{"formula": "reaction Ru(acac)2(CO)2* → Ru(acac)(CO)2* + acac* on Ru(0001) precovered with 7.5 H per nm²", "case": "1.59 nm² cell, acac: acetylacetonate", "xc": "harmonic transition-state theory on RPBE//rev-vdW-DF2", "remark": "the saddle is mainly another motion than the bond's breaking; may be too fast, as any rise to the separated fragments isn't counted; the reactant is unbound in this method, so this means little", "log10 of the forward rate constant in s⁻¹ (200 °C)": 5.3, "log10 of the forward rate constant in s⁻¹ (300 °C)": 6.8, "log10 of the forward rate constant in s⁻¹ (400 °C)": 7.8}